## bare copper(111), inhibitor layer of ethanethiol (bound by EtSH → C2H5S* + ½ H2), 1.48 nm² of surface per supercell
r2SCAN+rVV10 results
remark: this method missed its lab check on layers' densities and losses
saturation coverage, until sites run out or further molecules gain over 1.0 eV less than the first: 6.1 molecules per nm²

## a-SiO2 with an OH site density of 4.1 sites/nm², inhibitor layer of aniline (bound by aniline + OH* → C6H6N* + H2O), 1.45 nm² of surface per supercell
optB88-vdW//r2SCAN+rVV10 results
remark: r2SCAN+rVV10 missed its lab check on layers' densities and losses; one patch of a glass that a learned potential made; the full layer is unfavourable at 200 °C and 100 Pa; the slab has a lower form; this layer may not form
saturation coverage, until sites run out or further molecules gain over 0.5 eV less than the first: 3.4 molecules per nm²

## a-Ta2O5 with an OH site density of 4.7 sites/nm², inhibitor layer of trimethoxy(propyl)silane (bound by Si(nPr)(OMe)3 + H* → SiC5H13O2* + CH4O), 1.27 nm² of surface per supercell
HSE06-D3(BJ)//r2SCAN+rVV10 results
remark: r2SCAN+rVV10 missed its lab check on layers' densities and losses; one patch of a glass that a learned potential made; the slab has a lower form
saturation coverage, until sites run out or further molecules gain over 0.5 eV less than the first: 1.6 molecules per nm²

## amorphous WO3 with 4.1 OH/nm² (model of the native oxide on W), inhibitor layer of pyridine (bound by pyridine + H* → C5H6N*), 1.46 nm² of surface per supercell
r2SCAN+rVV10 results
remark: this method missed its lab check on layers' densities and losses; one more molecule would fit; one patch of a glass that a learned potential made; this layer may not form
saturation coverage, until sites run out or further molecules gain over 0.5 eV less than the first: 1.4 molecules per nm²

## bare molybdenum(110), inhibitor layer of pyrrole (bound by pyrrole → C4H4N* + ½ H2), 1.54 nm² of surface per supercell
r2SCAN+rVV10 results
remark: this method missed its lab check on layers' densities and losses; the full layer is unfavourable at 200 °C and 100 Pa
saturation coverage, until sites run out or further molecules gain over 2.0 eV less than the first: 4.6 molecules per nm²

## bare tungsten(110), inhibitor layer of 1-hexyne (bound by BuCCH → C6H9* + ½ H2), 1.48 nm² of surface per supercell
optB88-vdW//r2SCAN+rVV10 results
remark: r2SCAN+rVV10 missed its lab check on layers' densities and losses; the full layer's count is a toss-up
saturation coverage, until sites run out or further molecules gain over 2.0 eV less than the first: 6.1 molecules per nm²

## bare ruthenium(0001), inhibitor layer of ethanol (bound by EtOH → C2H5O* + ½ H2), 1.57 nm² of surface per supercell
r2SCAN+rVV10 results
remark: this method missed its lab check on layers' densities and losses
saturation coverage, until sites run out or further molecules gain over 0.7 eV less than the first: 5.7 molecules per nm²

## bare TiN(100), inhibitor layer of butanal (bound by butanal → C4H7O* + ½ H2), 1.78 nm² cell
rev-vdW-DF2//r2SCAN+rVV10 results
remark: r2SCAN+rVV10 missed its lab check on layers' densities and losses
saturation coverage, until sites run out or further molecules gain over 0.7 eV less than the first: 5.6 molecules per nm²

## amorphous HfO2 with 6.7 F per nm², inhibitor layer of aniline (bound by aniline → aniline*), 1.19 nm² cell
HSE06-D3(BJ)//r2SCAN+rVV10 results
remark: r2SCAN+rVV10 missed its lab check on layers' densities and losses; one patch of a glass that a learned potential made; the slab has a lower form
saturation coverage, until sites run out or further molecules gain over 0.5 eV less than the first: 3.3 molecules per nm²

## Si(100)-(2×1), with one H on each dimer atom, inhibitor layer of acetic acid (bound by AcOH + H* → C2H3O2* + H2), 1.18 nm² cell
HSE06-D3(BJ)//r2SCAN+rVV10 results
remark: r2SCAN+rVV10 missed its lab check on layers' densities and losses; this layer may not form
saturation coverage, until sites run out or further molecules gain over 0.5 eV less than the first: 6.8 molecules per nm²

## amorphous Si3N4 with 4.3 NH2 and 4.3 NH per nm², inhibitor layer of butylamine (bound by BuNH2 → C4H11N*), 1.16 nm² cell
HSE06-D3(BJ)//r2SCAN+rVV10 results
remark: r2SCAN+rVV10 missed its lab check on layers' densities and losses; another form might fill its gaps; one patch of a glass that a learned potential made; sensitive to the site; the slab has a lower form
saturation coverage, until sites run out or further molecules gain over 0.5 eV less than the first: 1.7 molecules per nm²

## a-TiO2 with an OH site density of 4.1 sites/nm², inhibitor layer of acetylacetone (enol) (bound by Hacac + OH* → C5H7O2* + H2O), 1.46 nm² of surface per supercell
optB88-vdW//r2SCAN+rVV10 results
remark: r2SCAN+rVV10 missed its lab check on layers' densities and losses; one patch of a glass that a learned potential made; sensitive to the site
saturation coverage, until sites run out or further molecules gain over 1.0 eV less than the first: 2.7 molecules per nm²

## a-Al2O3 with an OH site density of 7.2 sites/nm², inhibitor layer of 1-hexyne (bound by BuCCH + H* → C6H11*), 1.11 nm² of surface per supercell
HSE06-D3(BJ)//r2SCAN+rVV10 results
remark: r2SCAN+rVV10 missed its lab check on layers' densities and losses; one patch of a glass that a learned potential made; sensitive to the site; the slab has a lower form; this layer may not form
saturation coverage, until sites run out or further molecules gain over 0.6 eV less than the first: 3.6 molecules per nm²

## bare Co(0001), inhibitor layer of (dimethylamino)trimethylsilane (bound by SiMe3(NMe2) → SiC5H14N* + ½ H2), 1.47 nm² cell
RPBE//r2SCAN+rVV10 results
remark: r2SCAN+rVV10 missed its lab check on layers' densities and losses
saturation coverage, until sites run out or further molecules gain over 0.5 eV less than the first: 1.4 molecules per nm²

## hydroxylated monoclinic ZrO2(-111), with 4.5 bridging OH per nm², inhibitor layer of aniline (bound by aniline + OH* → C6H6N* + H2O), 1.33 nm² cell
optB88-vdW//r2SCAN+rVV10 results
remark: r2SCAN+rVV10 missed its lab check on layers' densities and losses
saturation coverage, until sites run out or further molecules gain over 0.5 eV less than the first: 3.0 molecules per nm²